Compound; Space group; Method; Result
IrRhCoAl3; P4mm; DFT-PBEsol; "density of states within about 0.4 eV of the Fermi level 0.297 states/eV per atom; spin polarisation near the Fermi level 9.31 %; largest spin moment on one atom 0.315 μB"
silver(III) fluoride; Pnma; SOGGA; density of states within about 0.4 eV of the Fermi level 0.301 states/eV per atom